DFT results

Q: What does HSE06 hybrid DFT give for one added water molecule (whole or as two hydroxyls) in amorphous InGaZnO4 (remark: a learned potential made the glass; not checked against measurements, and a related check on crystals missed)?
A: The standard deviation over sites beside voids of the energy as two hydroxyls less that as the whole molecule is 0.17 eV.